rVV10 predicts that Ti3Si5C8 in Pm has a theoretical widest gap in the density of states around E_F of 1.192 eV and a theoretical E_LUMO − E_HOMO of 1.192 eV.